formula  system  functional  remark  result
wurtzite GaN with Be on 18.8% of the cation sites and compensating vacancies on 6.25% of the N sites  stress-free, one quasi-random Ga39Be9N45 cell, lowest unconstrained path found for polarization reversal in 48 formula units  PBEsol  not checked against measurements  ferroelectric switching energy barrier 95.8 meV per formula unit
wurtzite GaN with Sc on 16.7% of the cation sites  (0001) film at +3% biaxial strain, one quasi-random Ga40Sc8N48 cell, lowest unconstrained path found for polarization reversal in 48 formula units  HSE06 on r²SCAN+rVV10 geometries  not checked against measurements  ferroelectric switching energy barrier 81.1 meV per formula unit
ZnO (wurtzite), Mg content 16.7% of cation sites  (0001)-oriented film at 0% epitaxial strain, biaxial, one Zn40Mg8O48 special quasirandom structure, uniform switching through the hexagonal layered (h-BN-type) phase  r²SCAN  not checked against measurements  ferroelectric switching energy barrier 225.6 meV per formula unit; energy offset of the reversed-polarization state from the starting state, without dopant migration -0.1 meV per formula unit
polar o-ZrO2 with 6.25% of the cations replaced by Y and 1.56% of the O sites left vacant as compensation  ε = -2% (biaxial), (001) film, Zr30Y2O63 SQS supercell, uniform P reversal, spacer and polar layers trading places  PBEsol  not checked against measurements  ferroelectric switching energy barrier 34.6 meV per formula unit; energy offset of the reversed-polarization state from the starting state, without dopant migration 22.0 meV per formula unit; half the switched polarization along c 53.5 μC/cm2
GaN (wurtzite), In content 33.3% of cation sites  (0001)-oriented film at +1% epitaxial strain, biaxial, one Ga32In16N48 special quasirandom structure, uniform switching through the hexagonal layered (h-BN-type) phase  r²SCAN+rVV10  not checked against measurements  ferroelectric switching energy barrier 471.3 meV per formula unit; energy offset of the reversed-polarization state from the starting state, without dopant migration 0.2 meV per formula unit; half the switched polarization along c 120.0 μC/cm2
Ce-alloyed polar Pca2₁ ZrO2 with Ce on 6.25% of cation sites  uniform switching through the tetragonal structure, (001) film, ε_biax = -2%, one quasirandom Zr30Ce2O64 cell  HSE06 on r²SCAN+rVV10 geometries  not checked against measurements  ferroelectric switching energy barrier 31.5 meV per formula unit
wurtzite AlN co-doped with Zn (16.7% of cation sites) and Ti (16.7% of cation sites)  stress-free, single Al32Zn8Ti8N48 special quasirandom structure, lowest-barrier path found without constraints for polarization reversal in 48 formula units  r²SCAN+rVV10  not checked against measurements  ferroelectric switching energy barrier 86.8 meV per formula unit
Ce-alloyed polar Pca2₁ ZrO2 with Ce on 18.8% of cation sites  cell relaxed to zero stress, single Zr26Ce6O64 SQS, all units switched together via the tetragonal structure  LDA  not checked against measurements  ferroelectric switching energy barrier 3.7 meV per formula unit; energy offset of the reversed-polarization state from the starting state, without dopant migration 0.8 meV per formula unit; half the switched polarization along c 41.1 μC/cm2
polar orthorhombic (Pca21) HfO2 with Y on 3.12% of the cation sites, Sc on 3.12% of the cation sites and compensating vacancies on 1.56% of the O sites  stress-free, one quasi-random Hf30YScO63 cell, lowest unconstrained path found for polarization reversal in 32 formula units  r²SCAN+rVV10  not checked against measurements  ferroelectric switching energy barrier 51.2 meV per formula unit
polar o-ZrO2 with 6.25% of the cations replaced by Er and 1.56% of the O sites left vacant as compensation  cell relaxed to zero stress, single Zr30Er2O63 SQS, all units switched together via the tetragonal structure  HSE06 on r²SCAN+rVV10 geometries  not checked against measurements  ferroelectric switching energy barrier 30.6 meV per formula unit
Al0.75Sc0.25N (wurtzite), Ga content 16.7% of cation sites  (0001) film, +3% biaxial strain, one Al28Sc12Ga8N48 SQS, lowest-barrier unconstrained switching path found, 48 f.u.  r²SCAN+rVV10  not checked against measurements  ferroelectric switching energy barrier 59.8 meV per formula unit
polar o-ZrO2 with 6.25% of the cations replaced by Al and 1.56% of the O sites left vacant as compensation  no applied stress, one quasirandom Zr30Al2O63 supercell, single-domain homogeneous reversal, Pbcm-mediated, O crossing from one side of the cation planes to the other  PBEsol  not checked against measurements  ferroelectric switching energy barrier 126.5 meV per formula unit; energy offset of the reversed-polarization state from the starting state, without dopant migration 13.5 meV per formula unit; half the switched polarization along c 72.2 μC/cm2
Si-alloyed polar Pca2₁ Hf0.5Zr0.5O2 with Si on 6.25% of cation sites  cell relaxed to zero stress, single Hf15Zr15Si2O64 SQS, all units switched together via the tetragonal structure  r²SCAN  not checked against measurements; the tetragonal structure is distorted  ferroelectric switching energy barrier 16.2 meV per formula unit; energy offset of the reversed-polarization state from the starting state, without dopant migration 2.1 meV per formula unit; half the switched polarization along c 39.0 μC/cm2
Ce-alloyed polar Pca2₁ Hf0.5Zr0.5O2 with Ce on 6.25% of cation sites  (111) film, -2% biaxial strain, one Hf15Zr15Ce2O64 SQS, lowest-barrier unconstrained switching path found, 32 f.u.  r²SCAN  not checked against measurements  ferroelectric switching energy barrier 22.5 meV per formula unit
Ga0.75Sc0.25N (wurtzite), Al content 25% of cation sites  zero stress, one Ga24Sc12Al12N48 SQS supercell, coherent switching path through the planar layered-hexagonal structure  LDA  not checked against measurements  ferroelectric switching energy barrier 196.8 meV per formula unit; energy offset of the reversed-polarization state from the starting state, without dopant migration 2.0 meV per formula unit
La/Nb co-substituted Pca2₁ ZrO2 (La on 3.12% of cation sites, Nb on 3.12% of cation sites)  cell relaxed to zero stress, single Zr30LaNbO64 SQS, all units switched together via the tetragonal structure  HSE06 on r²SCAN+rVV10 geometries  not checked against measurements  ferroelectric switching energy barrier 33.7 meV per formula unit
P6_3mc GaN  uniform switching path through layered-hexagonal, (0001) film, ε_biax = -1%  HSE06 on r²SCAN+rVV10 geometries  not checked against measurements  ferroelectric switching energy barrier 636.0 meV per formula unit
polar orthorhombic (Pca21) HfO2 with Sc on 6.25% of the cation sites, compensating vacancies on 1.56% of the O sites and uncompensated vacancies on 1.56% of the O sites  stress-free, one quasi-random Hf30Sc2O62 cell, lowest unconstrained path found for polarization reversal in 32 formula units  r²SCAN+rVV10  not checked against measurements; a path that begins at a vacancy wasn't tried  ferroelectric switching energy barrier 52.0 meV per formula unit
La/Ta co-substituted Pca2₁ Hf0.5Zr0.5O2 (La on 12.5% of cation sites, Ta on 12.5% of cation sites)  cell relaxed to zero stress, single Hf12Zr12La4Ta4O64 SQS, all units switched together via the tetragonal structure  HSE06 on r²SCAN+rVV10 geometries  not checked against measurements; the polar phase is strongly distorted  ferroelectric switching energy barrier 33.0 meV per formula unit
Y-doped ferroelectric orthorhombic ZrO2 (Pca2_1, 12.5% of cation sites) with charge-compensating vacancies on 3.12% of the O sites and the dopants successively filling adjacent cation planes perpendicular to the a axis  Zr28Y4O62 simulation cell under stress-free conditions, homogeneous 180° switching through the Pbcm structure with oxygen crossing the metal-atom planes  PBEsol  not checked against measurements; the polar phase is strongly distorted; includes an atom's hop to another site  ferroelectric switching energy barrier 146.5 meV per formula unit; energy offset of the reversed-polarization state from the starting state, without dopant migration 13.0 meV per formula unit; half the switched polarization along c 68.1 μC/cm2
Y,Ti-codoped polar orthorhombic (Pca2_1) ZrO2 with Y on 6.25% and Ti on 3.12% of the cation sites and compensating vacancies on 1.56% of the O sites  zero external stress, one special quasi-random Zr29Y2TiO63 cell, domain-wall-free switching with interchange of the spacer and polar layers  HSE06 on r²SCAN+rVV10 geometries  not checked against measurements  ferroelectric switching energy barrier 22.2 meV per formula unit
polar o-HfO2 with 3.12% of the cations replaced by Ba and 1.56% of the O sites left vacant as compensation  stress-free, single Hf31BaO63 special quasirandom structure, lowest-barrier path found without constraints for polarization reversal in 32 formula units  r²SCAN+rVV10  not checked against measurements  ferroelectric switching energy barrier 55.4 meV per formula unit
wurtzite GaN co-doped with Zn (16.7% of cation sites) and Si (16.7% of cation sites)  zero stress, one Ga32Zn8Si8N48 SQS supercell, coherent switching path through the planar layered-hexagonal structure  r²SCAN+rVV10  not checked against measurements  ferroelectric switching energy barrier 483.8 meV per formula unit; energy offset of the reversed-polarization state from the starting state, without dopant migration 1.9 meV per formula unit; half the switched polarization along c 137.2 μC/cm2
GaN (wurtzite), B content 8.33% of cation sites  (0001) film, -1% biaxial strain, one Ga44B4N48 SQS, lowest-barrier unconstrained switching path found, 48 f.u.  HSE06 on r²SCAN+rVV10 geometries  not checked against measurements  ferroelectric switching energy barrier 111.9 meV per formula unit